Calculated properties

With r²SCAN molecular dynamics, we obtain for the recoil ejection of H from the surface of initially bare Mo(110), then modified (added H: 14.3 per nm²) (kick along the outward normal to the H atom, which has 3 H-Mo bonds to the surface and is outermost, 0.84 nm² cell at 0 K) (remark: this method missed its lab check on differences between elements' cohesive energies; from the kinematics of one elastic head-on hit from behind, so not a sputtering threshold) a minimum He ion energy needed to transfer the threshold recoil energy of 5.00 eV, a minimum Ne ion energy needed to transfer the threshold recoil energy of 17.7 eV, a minimum Ar ion energy needed to transfer the threshold recoil energy of 33.5 eV, a minimum Kr ion energy needed to transfer the threshold recoil energy of 68.5 eV, a minimum Xe ion energy needed to transfer the threshold recoil energy of 106 eV and a threshold incident electron energy Eth for knock-on ejection of 1.48 keV.
Calculations on the recoil ejection of Si from the surface of Si(111), with one Cl on each top Si atom (kick along the outward normal to the Si atom, which has 4 Si-Si bonds to the surface and lies 2.83 Å below the highest atom, 1.15 nm² cell at 0 K) with r²SCAN molecular dynamics (remark: this method missed its lab check on differences between elements' cohesive energies; it passes close to another atom; from the kinematics of one elastic head-on hit from behind, so not a sputtering threshold) yield a minimum He ion energy needed to transfer the threshold recoil energy of 31.0 eV, a minimum Ne ion energy needed to transfer the threshold recoil energy of 13.9 eV, a minimum Ar ion energy needed to transfer the threshold recoil energy of 14.0 eV, a minimum Kr ion energy needed to transfer the threshold recoil energy of 18.0 eV, a minimum Xe ion energy needed to transfer the threshold recoil energy of 23.4 eV and a threshold incident electron energy Eth for knock-on ejection of 151 keV.
Calculations on the recoil ejection of O from the surface of initially bare cubic TaN(100), then modified (added O: 7.8 per nm²) (kick along the outward normal to the O atom, which has 2 O-Ta bonds to the surface and is outermost, 0.77 nm² cell at 0 K) with r²SCAN molecular dynamics (remark: not checked against measurements; r2SCAN probably overstates the slab's magnetism; from the kinematics of one elastic head-on hit from behind, so not a sputtering threshold) yield a minimum He ion energy needed to transfer the threshold recoil energy of 16.5 eV, a minimum Ne ion energy needed to transfer the threshold recoil energy of 10.7 eV, a minimum Ar ion energy needed to transfer the threshold recoil energy of 12.9 eV, a minimum Kr ion energy needed to transfer the threshold recoil energy of 19.6 eV, a minimum Xe ion energy needed to transfer the threshold recoil energy of 27.2 eV and a threshold incident electron energy Eth for knock-on ejection of 71.9 keV.
Calculations on the recoil ejection of Cl from the surface of amorphous HfO2 with 6.7 OH per 100 Å², then with 1.7 OH per 100 Å² replaced by Cl (kick along the outward normal to the Cl atom, which has 2 Cl-Hf bonds to the surface and lies 2.32 Å below the highest atom, 1.19 nm² cell at 0 K) with r²SCAN molecular dynamics (remark: not checked against measurements; it probably comes clear as an ion, and the cost of making it neutral is counted; a learned potential made the glass; from the kinematics of one elastic head-on hit from behind, so not a sputtering threshold) yield a minimum He ion energy needed to transfer the threshold recoil energy of 18.5 eV, a minimum Ne ion energy needed to transfer the threshold recoil energy of 7.30 eV, a minimum Ar ion energy needed to transfer the threshold recoil energy of 6.78 eV, a minimum Kr ion energy needed to transfer the threshold recoil energy of 8.08 eV, a minimum Xe ion energy needed to transfer the threshold recoil energy of 10.1 eV and a threshold incident electron energy Eth for knock-on ejection of 99.4 keV.
Calculations on the recoil ejection of Ru from the surface of Ru(0001), with a quarter layer of O in hcp hollows (2×2) (kick along the outward normal to the Ru atom, which has 9 Ru-Ru bonds to the surface and lies 1.23 Å below the highest atom, 1.01 nm² cell at 0 K) with r²SCAN molecular dynamics (remark: this method missed its lab check on differences between elements' cohesive energies; from the kinematics of one elastic head-on hit from behind, so not a sputtering threshold) yield a minimum He ion energy needed to transfer the threshold recoil energy of 52.5 eV, a minimum Ne ion energy needed to transfer the threshold recoil energy of 13.9 eV, a minimum Ar ion energy needed to transfer the threshold recoil energy of 9.48 eV, a minimum Kr ion energy needed to transfer the threshold recoil energy of 7.77 eV, a minimum Xe ion energy needed to transfer the threshold recoil energy of 7.83 eV and a threshold incident electron energy Eth for knock-on ejection of 279 keV.
Calculations on the recoil ejection of H from the surface of amorphous InGaZnO4 bearing OH, in a rearranged configuration (kick along the outward normal to the H atom, which has 1 H-O bond to the surface and is outermost, 1.16 nm² cell at 0 K) with r²SCAN molecular dynamics (remark: not checked against measurements; a weaker kick sends it skimming sideways, and might free it in the end; a learned potential made the glass; from the kinematics of one elastic head-on hit from behind, so not a sputtering threshold) yield a minimum He ion energy needed to transfer the threshold recoil energy of 9.17 eV, a minimum Ne ion energy needed to transfer the threshold recoil energy of 32.5 eV, a minimum Ar ion energy needed to transfer the threshold recoil energy of 61.4 eV, a minimum Kr ion energy needed to transfer the threshold recoil energy of 125 eV, a minimum Xe ion energy needed to transfer the threshold recoil energy of 195 eV and a threshold incident electron energy Eth for knock-on ejection of 2.70 keV.
With r²SCAN molecular dynamics, we obtain for the recoil ejection of O from the surface of O/Al(110) at a coverage of 13.3 atoms/nm² (kick along the outward normal to the O atom, which has 2 O-Al bonds to the surface and is outermost, 0.90 nm² cell at 0 K) (remark: this method missed its lab check on differences between elements' cohesive energies; from the kinematics of one elastic head-on hit from behind, so not a sputtering threshold) a minimum He ion energy needed to transfer the threshold recoil energy of 16.3 eV, a minimum Ne ion energy needed to transfer the threshold recoil energy of 10.6 eV, a minimum Ar ion energy needed to transfer the threshold recoil energy of 12.8 eV, a minimum Kr ion energy needed to transfer the threshold recoil energy of 19.4 eV, a minimum Xe ion energy needed to transfer the threshold recoil energy of 27.0 eV and a threshold incident electron energy Eth for knock-on ejection of 71.2 keV.
Calculations on the recoil ejection of F from the surface of GaN(10-10) terminated by one F per surface Ga atom and one H per surface N atom (kick along the outward normal to the F atom, which has 1 F-Ga bond to the surface and is outermost, 0.99 nm² cell at 0 K) with r²SCAN molecular dynamics (remark: not checked against measurements; from the kinematics of one elastic head-on hit from behind, so not a sputtering threshold) yield a minimum He ion energy needed to transfer the threshold recoil energy of 10.3 eV, a minimum Ne ion energy needed to transfer the threshold recoil energy of 5.93 eV, a minimum Ar ion energy needed to transfer the threshold recoil energy of 6.78 eV, a minimum Kr ion energy needed to transfer the threshold recoil energy of 9.84 eV, a minimum Xe ion energy needed to transfer the threshold recoil energy of 13.4 eV and a threshold incident electron energy Eth for knock-on ejection of 49.0 keV.
Calculations on the recoil ejection of O from the surface of TiN(100), N→O substituted (1.4 nm⁻²), from the bare surface (kick along the outward normal to the O atom, which has 5 O-Ti bonds to the surface and lies 0.14 Å below the highest atom, 0.71 nm² cell at 0 K) with r²SCAN molecular dynamics (remark: not checked against measurements; from the kinematics of one elastic head-on hit from behind, so not a sputtering threshold) yield a minimum He ion energy needed to transfer the threshold recoil energy of 13.9 eV, a minimum Ne ion energy needed to transfer the threshold recoil energy of 9.04 eV, a minimum Ar ion energy needed to transfer the threshold recoil energy of 10.9 eV, a minimum Kr ion energy needed to transfer the threshold recoil energy of 16.6 eV, a minimum Xe ion energy needed to transfer the threshold recoil energy of 23.0 eV and a threshold incident electron energy Eth for knock-on ejection of 61.3 keV.
With r²SCAN molecular dynamics, we obtain for the recoil ejection of Cl from the surface of Si0.5Ge0.5(100)-(2×1):H, one H per dimer atom, with an Cl areal density of 3.3 nm⁻² replacing H (kick along the outward normal to the Cl atom, which has 1 Cl-Si bond to the surface and is outermost, 1.22 nm² cell at 0 K) (remark: not checked against measurements; from the kinematics of one elastic head-on hit from behind, so not a sputtering threshold) a minimum He ion energy needed to transfer the threshold recoil energy of 13.7 eV, a minimum Ne ion energy needed to transfer the threshold recoil energy of 5.39 eV, a minimum Ar ion energy needed to transfer the threshold recoil energy of 5.00 eV, a minimum Kr ion energy needed to transfer the threshold recoil energy of 5.96 eV, a minimum Xe ion energy needed to transfer the threshold recoil energy of 7.44 eV and a threshold incident electron energy Eth for knock-on ejection of 75.0 keV.
Calculations on the recoil ejection of Br from the surface of clean Ge(100)-p(2×2) buckled-dimer surface after addition of 1.6 Br atoms per nm² (kick along the outward normal to the Br atom, which has 1 Br-Ge bond to the surface and is outermost, 1.28 nm² cell at 0 K) with r²SCAN molecular dynamics (remark: this method missed its lab check on differences between elements' cohesive energies; from the kinematics of one elastic head-on hit from behind, so not a sputtering threshold) yield a minimum He ion energy needed to transfer the threshold recoil energy of 20.8 eV, a minimum Ne ion energy needed to transfer the threshold recoil energy of 5.86 eV, a minimum Ar ion energy needed to transfer the threshold recoil energy of 4.24 eV, a minimum Kr ion energy needed to transfer the threshold recoil energy of 3.77 eV, a minimum Xe ion energy needed to transfer the threshold recoil energy of 4.01 eV and a threshold incident electron energy Eth for knock-on ejection of 123 keV.
With r²SCAN molecular dynamics, we obtain for the recoil ejection of O from the surface of rearranged form of fluorinated wurtzite ZnO(10-10), with F (kick 25° from the outward normal at a random open azimuth to the O atom, which has 3 O-Zn bonds to the surface and lies 1.73 Å below the highest atom, 1.34 nm² cell at 0 K) (remark: not checked against measurements; from the kinematics of one elastic head-on hit from behind, so not a sputtering threshold) a minimum He ion energy needed to transfer the threshold recoil energy of 11.7 eV, a minimum Ne ion energy needed to transfer the threshold recoil energy of 7.57 eV, a minimum Ar ion energy needed to transfer the threshold recoil energy of 9.15 eV, a minimum Kr ion energy needed to transfer the threshold recoil energy of 13.9 eV, a minimum Xe ion energy needed to transfer the threshold recoil energy of 19.3 eV and a threshold incident electron energy Eth for knock-on ejection of 51.8 keV.